Formula	Space group	System	Functional	Remark	Surface energy [J/m2]
monoclinic CSi$_{2}$N$_{4}$	P2$_{1}$/m, #11	(010) face, t$_{film}$ = 4.1 Å	SevenNet-0+D3(BJ) (machine-learned potential)	-	2.03
tetragonal copper indium telluride	I$\bar{4}$2d, #122	(110) face, t$_{film}$ = 8.7 Å	CHGNet 0.3.0 (machine-learned potential)	-	0.10
ramsdellite manganese dioxide	-	(001) face, t$_{film}$ = 4.6 Å	DFT (PBEsol)	not the ground state	0.70
SrAu2	P6/mmm	(11-20) surface, 7.2 Å film	WC	doubtful: it includes the strain energy of another functional's geometry	1.04